formula	system	theory	remark	result
bare (111)-oriented copper surface	Cl atom (bonded to 3 Cu of the surface) of the adsorbed product of the step MoOCl4 → MoOCl3* + Cl*, surface coverage 1.14 nm⁻²	r2SCAN ΔSCF on r2SCAN+rVV10 geometries	not checked against measurements; may be in another magnetic state; the product may have lower forms	Cl 2p3/2 binding energy shift relative to Cl bonded to Mo in gas-phase MoOCl$_4$ (work function of the adsorbate-free surface added) -2.84 eV; ΔBE_initial(Cl 2p3/2) vs. Cl bonded to Mo in MoOCl$_4$(g), with Φ of the adsorbate-free surface added -0.31 eV; Cl 2p3/2 BE shift due to final-state effects, referenced to Cl bound to Mo in MoOCl$_4$ vapor (WF of the adsorbate-free surface added to the BE) -2.53 eV
β-Si3N4(0001) with 6.0 NH2 and 6.0 NH per nm²	Cl atom (in Cl2Si; bonded to Si; one of 2 alike) of the adsorbed product of the step N-SiCl3* + H → N-SiCl2* + HCl (earlier: SiCl4 binds at N-H and loses Cl as HCl), coverage 0.67 per nm²	r2SCAN ΔSCF on r2SCAN+rVV10 geometries	not checked against measurements; the product may have lower forms	Cl 2p3/2 binding energy minus that of Cl bonded to Si in gaseous SiCl$_4$ -2.68 eV; initial-state contribution to the Cl 2p3/2 core-level shift relative to Cl bonded to Si in gas-phase SiCl$_4$ -1.41 eV; final-state relaxation contribution to the Cl 2p3/2 chemical shift from chlorine bonded to silicon in the free SiCl$_4$ molecule -1.27 eV
bare (0001)-oriented ruthenium surface	Cl atom (bonded to 3 Ru of the surface) of reacted SiMeCl3 (split into CH3Cl2Si (on Ru) and Cl (on Ru)), surface coverage 0.99 nm⁻²	r2SCAN ΔSCF on r2SCAN+rVV10 geometries	not checked against measurements; other products may be lower	core-level Cl 2p3/2 binding-energy shift (relative to Cl bonded to Si in gaseous SiMeCl3, after adding the adsorbate-free surface's work function) -2.37 eV; initial-state part of the Cl 2p3/2 shift (relative to Cl bonded to Si in gaseous SiMeCl3, after adding the adsorbate-free surface's work function) 1.04 eV; final-state (screening) part of the Cl 2p3/2 shift (relative to Cl bonded to Si in gaseous SiMeCl3, after adding the adsorbate-free surface's work function) -3.41 eV
bare (110)-oriented molybdenum surface	Cl atom (in Cl3Ta; bonded to Ta, and to 2 Mo of the surface) of reacted TaCl5 (split into Cl3Ta (on Mo) and 2 × Cl (on Mo)), surface coverage 0.89 nm⁻²	RPBE ΔSCF on r2SCAN+rVV10 geometries	not checked against measurements; other products may be lower	Cl 2p3/2 binding energy plus the adsorbate-free surface's work function, minus the mean 2p3/2 binding energy of the inequivalent Cl atoms bonded to Ta in gaseous TaCl$_5$ -1.90 eV
clean RuAl(110) surface	Cl atom (bonded to Sn) of intact adsorbed SnCl4, surface coverage 1.00 nm⁻²	PBEsol ΔSCF on r2SCAN+rVV10 geometries	not checked against measurements; partly dissociated, with a bond stretched by over 18%; at best metastable, as a reacted form is lower; a charge-transfer final state, so the main line may lie higher	Cl 2p3/2 binding energy shift relative to Cl bonded to Sn in gas-phase SnCl$_4$ (work function of the adsorbate-free surface added) -3.43 eV
a-SiO$_2$ (4.1 OH/nm²)	Cl atom (in a molecule with no bond to the surface; bonded to Si; accepting an H bond from O; one of 3 alike) of intact adsorbed Si(nPr)Cl3, surface coverage 0.69 nm⁻²	HSE06 ΔSCF on r2SCAN+rVV10 geometries	not checked against measurements; one small patch, and a learned potential made the glass; the surface is metastable, as it has a lower form	core-level Cl 2p3/2 binding-energy shift (relative to Cl bonded to Si in gaseous Si(nPr)Cl3) -0.25 eV
bare NiAl(110)	Cl atom (bonded to Al of the surface; one of 4 alike) of intact adsorbed SnCl4, coverage 1.08 per nm²	PBEsol ΔSCF on r2SCAN+rVV10 geometries	not checked against measurements; partly dissociated, with a bond stretched by over 18%; at best metastable, as a reacted form is lower	Cl 2p3/2 binding energy shift relative to Cl bonded to Sn in gas-phase SnCl$_4$ (work function of the adsorbate-free surface added) -3.29 eV
F–Si(100)(2×1) with one Si–F bond per dimer atom	Cl atom (bonded to Hf; one of 4 alike) of intact adsorbed HfCl4, surface coverage 0.85 nm⁻²	PBEsol ΔSCF on r2SCAN+rVV10 geometries	not checked against measurements; at best metastable, as a reacted form is lower	Cl 2p3/2 binding energy minus that of Cl bonded to Hf in gaseous HfCl$_4$ -1.15 eV
hydroxylated wurtzite ZnO(0001), with 5.6 bridging OH per nm²	Cl atom (bonded to Zn of the surface) of reacted SiMe3Cl (split into C3H9Si (on O) and Cl (on Zn)), coverage 0.92 per nm²	HSE06 ΔSCF on r2SCAN+rVV10 geometries	not checked against measurements; the slab has an unscreened polarization field; other products may be lower	Cl 2p3/2 binding energy shift relative to Cl bonded to Si in gas-phase trimethylchlorosilane -3.78 eV
(0001)-oriented α-Al$_2$O$_3$ with its surface hydroxylated to 15.3 bridging OH per nm²	Cl atom (in AlClHO; bonded to Al; accepting an H bond from O) of the adsorbed product of the step O-AlCl2* + H2O → O-AlCl(OH)* + HCl (earlier: AlCl3 monomer binds at O-H and loses Cl as HCl), surface coverage 0.73 nm⁻²	PBEsol ΔSCF on r2SCAN+rVV10 geometries	not checked against measurements; the product may have lower forms	Cl 2p3/2 binding energy minus that of Cl bonded to Al in gaseous AlCl$_3$ -3.94 eV
TiN(111), with a full layer of O in the places of the next N, and H on one O in three	Cl atom (bonded to B; accepting an H bond from O; one of 3 alike) of intact adsorbed BCl3, coverage 1.08 per nm²	PBEsol ΔSCF on r2SCAN+rVV10 geometries	not checked against measurements; an idealized termination	Cl 2p3/2 binding energy shift relative to Cl bonded to B in gas-phase BCl$_3$ (work function of the adsorbate-free surface added) -3.98 eV
bare NiSi(010), in the setting Pnma, whose b is the shortest axis	Cl atom (in Cl4Mo; bonded to Mo, and to 2 Ni of the surface) of reacted MoCl5 (split into Cl4Mo (on Ni and Si) and Cl (on Si)), coverage 0.89 per nm²	r2SCAN ΔSCF on r2SCAN+rVV10 geometries	not checked against measurements; the thin slab distorts; the surface is metastable, as it has a lower form; other products may be lower	Cl 2p3/2 binding energy shift relative to Cl bonded to H in gas-phase HCl (work function of the adsorbate-free surface added) -4.24 eV; ΔBE_initial(Cl 2p3/2) vs. Cl bonded to H in HCl(g), with Φ of the adsorbate-free surface added -0.06 eV; Cl 2p3/2 BE shift due to final-state effects, referenced to Cl bound to H in HCl vapor (WF of the adsorbate-free surface added to the BE) -4.18 eV
a-InGaZnO$_4$ (6.9 OH/nm²)	Cl atom (bonded to Si) of intact adsorbed SiH2Cl2, surface coverage 0.86 nm⁻²	r2SCAN ΔSCF on r2SCAN+rVV10 geometries	not checked against measurements; one small patch, and a learned potential made the glass; the surface is metastable, as it has a lower form; at best metastable, as a reacted form is lower	Cl 2p3/2 binding energy minus that of Cl bonded to Si in gaseous SiH$_2$Cl$_2$ -1.97 eV; initial-state contribution to the Cl 2p3/2 core-level shift relative to Cl bonded to Si in gas-phase SiH$_2$Cl$_2$ -0.42 eV; final-state relaxation contribution to the Cl 2p3/2 chemical shift from chlorine bonded to silicon in the free SiH$_2$Cl$_2$ molecule -1.55 eV
AlN(0001), with OH on three in four of the top Al atoms and H2O on the rest	Cl atom (bonded to Hf; accepting 3 H bonds from O; one of 4 alike) of intact adsorbed HfCl4, coverage 1.00 per nm²	PBEsol ΔSCF on r2SCAN+rVV10 geometries	not checked against measurements; the slab has an unscreened polarization field; the surface is metastable, as it has a lower form; at best metastable, as a reacted form is lower; a bond of the surface opens	Cl 2p3/2 binding energy minus that of Cl bonded to Hf in gaseous HfCl$_4$ -3.52 eV
TaN(100) (cubic, clean, distorted)	Cl atom (bonded to Al) of intact adsorbed AlCl3, surface coverage 0.65 nm⁻²	PBEsol ΔSCF on r2SCAN+rVV10 geometries	not checked against measurements; the thin slab distorts; the surface is metastable, as it has a lower form; the slab is probably too thin, so it may be 0.4 eV off	Cl 2p3/2 binding energy shift relative to Cl bonded to Al in gas-phase AlCl$_3$ (work function of the adsorbate-free surface added) -2.79 eV
clean InP(110) surface	Cl atom (bonded to In of the surface) of the adsorbed product of the step HfCl4 → HfCl3* + Cl*, surface coverage 0.68 nm⁻²	r2SCAN ΔSCF on r2SCAN+rVV10 geometries	not checked against measurements; the product may have lower forms	Cl 2p3/2 binding energy minus that of Cl bonded to Hf in gaseous HfCl$_4$ -3.57 eV; initial-state contribution to the Cl 2p3/2 core-level shift relative to Cl bonded to Hf in gas-phase HfCl$_4$ -1.75 eV; final-state relaxation contribution to the Cl 2p3/2 chemical shift from chlorine bonded to hafnium in the free HfCl$_4$ molecule -1.82 eV